ZrW2VC4 (C2/m) / vdW-DF2 / cell volume per atom 11.4 Å³ per atom
Ca₃FeRuSe₈ (R3m, rhombohedral) / PBEsol / total magnetic moment per atom 0.27 μ_B/atom
perfluoropentacene (P2₁/c, monoclinic), -3% biaxial strain in the (010) plane / LDA (remark: doubtful) / directional harmonic mean hole mass ⟨1/m_h*⟩⁻¹ 4.337 m_0
Rb₂MnI₆ (Fm3̄m, cubic) / r2SCAN / cell volume per atom 40.4 Å³ per atom
NbPt₃ (Pm3̄m, cubic), +0.75% uniaxial strain along [001] / r2SCAN / density of states N(E) averaged over approximately E_F ± 0.2 eV 1.292 states/eV per atom / Fermi-surface average of v_F 2.606 10⁵ m/s / total energy per atom referenced to zero strain 0.511 meV per atom / stress along the uniaxial loading direction (positive for tension) 1.458 GPa
CuBiOTe (P4/nmm, tetragonal) / r2SCAN / formation energy -0.62 eV per atom
bismuth niobate (Cmc2₁, orthorhombic), -0.75% biaxial strain in the (001) plane / PBEsol / directional harmonic mean hole mass ⟨1/m_h*⟩⁻¹ 1.499 m_0 / total energy per atom referenced to zero strain 1.349 meV per atom / mean in-plane stress σ_∥ (positive = tensile) -1.793 GPa
Ba₂Pt₄CuGe₃ (P4̄m2, tetragonal), on the lattice of Ba2Au4CuGe3 / r2SCAN / density of states N(E) averaged over approximately E_F ± 0.2 eV 0.537 states/eV per atom